Calculated properties

Calculations on an O atom (neighbours Ga at 1.84 Å (which has 4 O), Ga at 1.90 Å (5 O), Ga at 1.91 Å (3 O); 2.96 Å from the defect) at an O vacancy (charge 0; the missing O was bonded to 1 In and 2 Ga; nearest metals Ga at 1.3 Å, Ga at 1.7 Å, In at 2.5 Å, Ga at 3.1 Å and Ga at 3.4 Å) in amorphous In-Ga-Zn oxide (In:Ga:Zn = 1:4:1) with HSE06 ΔSCF on r2SCAN geometries (remark: not checked against measurements; a learned potential made the glass) yield an O 1s XPS binding energy shift vs. the mean over O atoms in the defect-free film of 0.27 eV.

With transition-state theory on HSE06-D3(BJ)//r2SCAN+rVV10, we obtain for tetrakis(dimethylamido)hafnium adsorbed on a full inhibitor layer of aniline (bound by aniline + OH* → C6H6N* + H2O; 4.2 per nm²) on Cu2O(100) with 5.6 bridging OH/nm² (model of native copper oxide) (1.43 nm² periodic slab model) (remark: not checked against measurements; with estimated vibrations) an Arrhenius parameter Ea of molecular desorption at 250 °C of 0.64 eV, a log10 of the first-order rate constant for molecular desorption in s⁻¹ at 150 °C of 11.4 and a log10 of the first-order rate constant for molecular desorption in s⁻¹ at 250 °C of 12.9.

With r2SCAN-D4//PBE0-D3(BJ), we obtain for the gas-phase reaction Fe(acac)2 → Fe(acac) + acac (acac: acetylacetonato) (remark: not checked against measurements; a ground state's spin is unsure) a bond strength as the dissociation enthalpy at T = 298 K of 491.0 kJ/mol.

Calculations on an In atom (bonded to 5 O at 2.10 to 2.15 Å) in amorphous In-Zn oxide (In:Zn = 5:1) (defect-free, quenched sample 1) with r2SCAN with semicore states (remark: such values missed their lab check, which had only other elements; a learned potential made the glass) yield a nuclear quadrupole interaction constant C_Q(¹¹⁵In) of 191 MHz.